First-principles data

- Ba3CaHf2S8 (P-3m1): SevenNet-l3i5 (machine-learned potential) lowest optical phonon at the zone centre (negative if imaginary) -75.76 cm⁻¹
- Pd7Ag4 (C2/m): EAM (force field) lowest optical phonon at the zone centre (negative if imaginary) 61.97 cm⁻¹
- C32H16O6 (P21/c), external pressure of 1 GPa: HSE06+D3(BJ) lowest optical phonon at the zone centre (negative if imaginary) 16.60 cm⁻¹
- Hf2ZrN (Cmmm): DFT-HSE06 lowest optical phonon at the zone centre (negative if imaginary) 114.7 cm⁻¹
- Ag2Zn5Al (Pbam): SevenNet-0 (machine-learned potential) lowest optical phonon at the zone centre (negative if imaginary) 25.21 cm⁻¹
- HfAu2 (I4/mmm), at 3 GPa: DFT-PBEsol lowest optical phonon at the zone centre (negative if imaginary) 104.0 cm⁻¹
- Ni2CuSb (P4/mmm): PET-OMat-S (machine-learned potential) lowest optical phonon at the zone centre (negative if imaginary) 118.9 cm⁻¹
- NbAg5Zn4 (P4/mmm): DFT-PBEsol lowest optical phonon at the zone centre (negative if imaginary) 41.69 cm⁻¹
- kesterite Ag2ZnSiS4: DFT-r2SCAN lowest optical phonon at the zone centre (negative if imaginary) 37.54 cm⁻¹
- NbCu (P4/nmm): SevenNet-l3i5 (machine-learned potential) lowest optical phonon at the zone centre (negative if imaginary) 118.7 cm⁻¹
- AuPbSeF (P4/nmm): DFT-PBEsol lowest optical phonon at the zone centre (negative if imaginary) -70.37 cm⁻¹
- cesium iodate (R3m): PBEsol+D3(BJ) lowest optical phonon at the zone centre (negative if imaginary) 92.56 cm⁻¹
- hcp Cu (P63/mmc), +3% biaxial strain in the (0001) plane: ADP (force field) lowest optical phonon at the zone centre (negative if imaginary) 122.1 cm⁻¹
- Ta2In3 (P4/m): MACE-MPA-0 (machine-learned potential) lowest optical phonon at the zone centre (negative if imaginary) 54.14 cm⁻¹
- MgCd2Te3 (P3m1): DFT-PBEsol lowest optical phonon at the zone centre (negative if imaginary) 26.08 cm⁻¹
- LaAg2GeSb (P4/nmm): MACE-MPA-0 (machine-learned potential) lowest optical phonon at the zone centre (negative if imaginary) -36.30 cm⁻¹
- Sc6ZrSnO2 (Cm): MACE-MPA-0 (machine-learned potential) lowest optical phonon at the zone centre (negative if imaginary) 98.16 cm⁻¹
- Mo2ZnC (R-3m): SevenNet-0 (machine-learned potential) lowest optical phonon at the zone centre (negative if imaginary) 74.64 cm⁻¹
- Ta3Re4Si (Pmmm): PET-OMat-S (machine-learned potential) lowest optical phonon at the zone centre (negative if imaginary) 83.61 cm⁻¹
- Ti2Mn2Ir2AlGe (P-4m2): DFT-r2SCAN lowest optical phonon at the zone centre (negative if imaginary) 121.7 cm⁻¹
- Fe2CoNi (P4/mmm): EAM (force field) (remark: doubtful: it relaxed to a cell whose proportions differ from the given one's by over 8%) lowest optical phonon at the zone centre (negative if imaginary) 192.1 cm⁻¹
- Ti4Ru5Al (P4/mmm): PET-OMat-S (machine-learned potential) lowest optical phonon at the zone centre (negative if imaginary) 69.42 cm⁻¹
- ZrMnIrGe (F-43m): DFT (LDA) lowest optical phonon at the zone centre (negative if imaginary) 171.4 cm⁻¹
- Ta4Se3S5 (R3m): rVV10 lowest optical phonon at the zone centre (negative if imaginary) 78.30 cm⁻¹